formula	symmetry	system	method	remark	result
quartz (SiO2)	P3221, trigonal	C-for-O substitution paired with a Ga-for-Si substitution, charge -1, spin 1, about C1 symmetry, nucleus: Si with 3 O at 1.62 to 1.63 Å and 1 C at 1.77 Å, 1.77 Å from the atom with the most spin	HSE06 hybrid DFT	-	Voronoi spin population of the atom 0.072 electrons; Ns↑ − Ns↓ in the atom's PAW sphere -0.004 electrons; integrated p spin density inside the atomic PAW sphere 0.003 electrons; atomic d spin population ρd (PAW sphere) 0.025 electrons
4H-SiC	P63mc	W on Si's site, 4H polytype, charge +1, spin 1/2, on the quasi-cubic site of Si, about Cs symmetry, nucleus: Si with 4 C at 1.87 to 1.90 Å, 3.09 Å from the atom with the most spin	r2SCAN on HSE06 geometries	-	Voronoi spin population of the atom 0.023 electrons
diamond cubic Si	Fd-3m, cubic	C interstitial paired with the O interstitial, charge +1, spin 1/2, about Cs symmetry, nucleus: C with 3 Si at 1.79 to 1.82 Å, part of the defect and with the most spin	DD-PBE0 on HSE06 geometries	sensitive to the k-mesh	Voronoi spin population of the atom 0.449 electrons
monoclinic HfO2	-	Mo interstitial, charge -1, spin 1/2, about C1 symmetry, nucleus: Hf with 7 O at 2.04 to 2.25 Å, 5.28 Å from the atom with the most spin	HSE06 hybrid DFT	-	Voronoi spin population of the atom 0.006 electrons; atomic d spin population ρd (PAW sphere) 0.005 electrons
β-Si3N4	-	Ge-for-N substitution, charge 0, spin 1/2, on the N site with 3 Si at a mean 1.73 Å, about C3h symmetry, nucleus: Si with 3 N at 1.71 to 1.73 Å and 1 Ge at 2.14 Å, 2.14 Å from the atom with the most spin, mean of 3 alike	DD-PBE0 on HSE06 geometries	this charge is never the stable one	Voronoi spin population of the atom 0.030 electrons
zinc-blende SiGe	F-43m	B on Ge's site next to a vacancy of Si, an ordered alloy, charge -1, spin 1, about C3v symmetry, nucleus: Si with 4 Ge at 2.40 to 2.42 Å, 2.42 Å from the atom with the most spin, mean of 3 alike	PBEsol on HSE06 geometries	the ground state is unsure	Voronoi spin population of the atom 0.030 electrons
alpha-Al2O3	R-3c	P on Al's site, charge +1, spin 1/2, about C3 symmetry, nucleus: P with 3 O at 1.64 Å, part of the defect and with the most spin	r2SCAN on HSE06 geometries	this charge is never the stable one	Voronoi spin population of the atom 0.477 electrons
wurtzite GaN	-	P-for-N substitution, charge +1, spin 1/2, about C1 symmetry, nucleus: P with 4 Ga at 2.23 to 2.29 Å, part of the defect and with the most spin	DD-PBE0 on HSE06 geometries	-	Voronoi spin population of the atom 0.318 electrons
monoclinic ZrO2	P21/c	vacancy of O, charge -1, spin 1/2, on the O site with 4 Zr at a mean 2.21 Å, about C1 symmetry, nucleus: Zr with 7 O at 2.05 to 2.29 Å, 5.81 Å from the atom with the most spin	HSE06 hybrid DFT	-	Voronoi spin population of the atom 0.012 electrons; Ns↑ − Ns↓ in the atom's PAW sphere 0.003 electrons; atomic d spin population ρd (PAW sphere) 0.009 electrons